Simulation summary

Hf$_2$Zr$_{10}$AlGaSb$_4$ in No. 44 was studied in DFT-r2SCAN, where its enthalpy of formation equals -0.70 eV/atom.
Within DFT-PBEsol, Cu5Pd3Sn3 in Cm is found to have a cell volume per atom of 14.8 Å³ per atom.
Within DFT-r2SCAN, Ca$_2$Cu$_3$O$_5$ in No. 65 is found to have an enthalpy of formation of -1.72 eV/atom.
Nb$_{\mathrm{Ta}}$ in YTaGe in No. 139 (1 in 10) was studied in r2SCAN+SOC, where its near-Fermi-level density of states (DOS, window half-width ≈ 0.4 eV) equals 0.813 states/eV per atom.
V$_{\mathrm{Mn}}^{×}$ in MnAu$_4$Al$_2$ in No. 139 (28-atom cell, from the pure elements) was studied in DFT-r2SCAN (remark: doubtful: it includes the strain energy of another functional's geometry), where its defect formation energy equals 1.07 eV.
Within DFT-r2SCAN, Au$_{\mathrm{Si}}$ in gupeiite (Fe$_3$Si) (1 in 8) is found to have a near-Fermi-level density of states (DOS, window half-width ≈ 0.4 eV) of 0.773 states/eV per atom, a spin polarization around the Fermi energy of -49.05 %, a net magnetic moment of the simulation cell (spin only) of 55.84 Bohr magnetons and a largest on-site spin moment of 2.704 Bohr magnetons.
Within DFT-r2SCAN, Ag$_2$Cu$_5$(100) in No. 139 (4.1 Å film) is found to have a nearest-neighbor distance averaged over all atoms of 2.501 Å, a film thickness measured between the outermost atomic centers of 2.984 Å and a closest atom–atom distance of 2.414 Å.
CoPS(100) in No. 29 (10.7 Å film) was studied in DFT-r2SCAN, where its ionization potential equals 5.30 eV.
V$_{\mathrm{Ge}}^{×}$ (site 1 of 3) in Ge$_7$C in No. 160 (under -1.6% of biaxial strain in the (111) plane, 32-atom cell, Ge-rich) was studied in SCAN (remark: doubtful: it includes the strain energy of another functional's geometry), where its defect formation energy equals 1.63 eV.
Within PET-OMAD-S (machine-learned potential), I substituting for Se (next to 2 Ca and 4 La) in CaLa3Se4 in Cmmm (1 in 16) is found to have an energy of substitution of 1.76 eV.
Within DFT-PBEsol, a neutral La-on-Cu antisite in LaCuO3 in R-3c (40-atom cell) is found to have a near-Fermi-level density of states (DOS, window half-width ≈ 0.4 eV) of 0.223 states/eV per atom.
Within MACE-MPA-0 (machine-learned potential), Ti$_3$MoCo$_2$ in No. 123 is found to have an elastic stiffness c44 of 42.28 GPa, a Poisson's ratio (Hill) of 0.368, a polycrystalline longitudinal sound velocity of 5.700 km/s, an aggregate shear-wave velocity V$_S$ of 2.601 km/s and a Debye temperature Θ$_D$ from the average sound velocity of 361.4 K.
Au substituting for Mg in Mg2Pt9Ag in P4/mmm (1 in 8) was studied in rev-vdW-DF2, where its near-Fermi-level density of states (DOS, window half-width ≈ 0.4 eV) equals 0.784 states/eV per atom.
HfPd$_4$Zn$_5$(101) in No. 123 (9.1 Å film) was studied in DFT-PBEsol, where its surface formation energy equals 1.80 J/m2.
Within MACE-MPA-0+D3(BJ) (machine-learned potential), LaTaO4 in I41/a is found to have an enthalpy of formation of -3.46 eV/atom.
The (100) surface of HfTaAu in P4/nmm (6.9 Å film) was studied in DFT-HSE06, where its calculated electronic band gap equals 0.00 eV.